DFT results

Formula	Symmetry	System	Method	Remark	Result
rhombohedral BiNaO3	R-3	on the lattice of NaNbO3	DFT (PBEsol)	-	nearest-neighbor distance averaged over all atoms 2.086 Å; average distance from the Bi site to its 6 nearest neighbors 2.092 Å
cubic YCu	Pm-3m	-	DFT (PBE)	-	volume per atom 21.1 A^3/atom
hexagonal WTaSe2Te2	P-6m2	-	r2SCAN+rVV10	-	N(E) within ~0.2 eV of E_F 0.815 states/eV per atom
orthorhombic Pb3CdSTe3	Pmm2	-	DFT (PBE)	-	volume per atom 42.3 A^3/atom
tetragonal ReWO6	P4/mmm	-	DFT (PBE)	doubtful	formation energy per atom -1.86 eV/atom
trigonal Ga3In2YSc3N9	P31m	-	SevenNet-0 (machine-learned potential)	without LO-TO splitting	highest Γ-point phonon frequency 574 cm-1
IrCu	P4/mmm	-	DFT (PBE)	-	elastic constant C13 197.2 GPa; elastic constant C33 234.5 GPa; elastic constant C44 100.9 GPa; directionally averaged bare plasma frequency 7.276 eV; intraband plasma frequency ω_p (E ∥ ab) 7.888 eV; c-axis Drude plasma frequency 5.862 eV
Li2PbNBi	P4mm	-	MS2	-	computed band-gap energy 0.00 eV